According to r2SCAN, an O atom (bonded to 2 Ga and 1 Zn; 3.40 Å from the defect) at interstitial H (charge -1; as a hydroxyl; nearest metals Ga at 2.5 Å, Zn at 2.5 Å, Zn at 2.5 Å, Zn at 2.6 Å and Ga at 2.7 Å) in amorphous Ga-Zn oxide (Ga:Zn = 2:1) (remark: such values missed their lab check; a learned potential made the glass; metals trap two of the electrons; includes a lasting rearrangement of the glass) has an electric quadrupole coupling constant C_Q of the O-17 nucleus of 5.32 MHz and a ηQ of 0.32. At the LAK on r²SCAN geometries level, an O atom (bonded to 1 In, 1 Ga and 1 Zn; 2.54 Å from the defect) at an O vacancy with one H 2.0 Å away (charge -1; as H on metal; the missing O was bonded to 3 In and 1 Ga; the metals nearest to the vacant site are Ga at 1.8 Å, In at 1.8 Å, In at 2.2 Å, In at 2.4 Å and Ga at 3.8 Å) in a-In–Ga–Zn–O with cation ratio In:Ga:Zn = 3:2:1 (remark: such values missed their lab check; a learned potential made the glass; it may ionize in a larger cell; metals trap two of the electrons, and in HSE06 such forms are almost never as stable as charge +1) shows an electric quadrupole coupling constant C_Q of the O-17 nucleus of 4.90 MHz.